* Hg3ZnS2Te2 (Pmm2): GGA-PBEsol bulk modulus K 52 GPa
* titanium tantalum silver carbide TiTaAgC (R3m): GGA-PBEsol bulk modulus K 165 GPa
* calcium magnesium oxide Ca2MgO3 (P-3m1): SG4 bulk modulus K 124 GPa
* Ta3Ti2CN4 (P3m1): SevenNet-l3i5 (machine-learned potential) bulk modulus K 280 GPa
* CrFePd8Au2 intermetallic (Fmmm): GGA-PBEsol (remark: not the ground state) bulk modulus K 187 GPa
* cubic perovskite BaNbO3, at 5 GPa: PET-OMAD-S (machine-learned potential) bulk modulus K 199 GPa
* InAl2P2As (Imm2): PET-OMAD-S (machine-learned potential) bulk modulus K 71 GPa
* K2SF6 (Fm-3m): GGA-PBEsol bulk modulus K 20 GPa
* LaTi2Ir2 intermetallic (I4/mmm): HSE bulk modulus K 146 GPa
* KRbMg3GeP4 (P2): GGA-PBEsol bulk modulus K 26 GPa
* AsTeBr (P63mc): rev-vdW-DF2 bulk modulus K 27 GPa
* W7Ag intermetallic (C2/m): SevenNet-0 (machine-learned potential) bulk modulus K 286 GPa
* calcium hafnium niobium boride CaHfNb2B8 (Immm): PET-OMat-S (machine-learned potential) bulk modulus K 226 GPa
* ScZrNi2 intermetallic (P4/mmm): GGA-PBEsol bulk modulus K 123 GPa
* indium aluminum phosphide InAl6P7 (R3m): GGA-PBEsol bulk modulus K 84 GPa
* Ni2Sn3 intermetallic (P63/mmc): GGA-PBEsol bulk modulus K 108 GPa